Calculated properties

r²SCAN run on LaMg6Ga2 (P4/mmm), interstitial F finished: binding energy for single-F insertion = 4.43 eV, partial atomic volume of a single added F atom = 10.7 Å^3, net spin moment change of the simulation cell after inserting one fluorine atom = 0.00 μ_B
r²SCAN run on monoclinic Nb15PtC8 (Cm) finished: modulus of rigidity = 116 GPa, tensile modulus = 298 GPa
HSE run on La3AgSnSe7 (P63) finished: calculated direct band gap = 2.38 eV, density = 6.17 g/cm^3, energy above the lowest-energy combination of other phases = -28 meV/atom [experiment: density 6.29 g/cm³ (hexagonal, single crystal, X-ray density)]
r²SCAN+rVV10 run on monoclinic Ga2Sn2O7(120) surface (P21/c) finished: χ (semilocal DFT) = 5.56 eV, depth of the valence band maximum below the vacuum level in semilocal DFT = 7.70 eV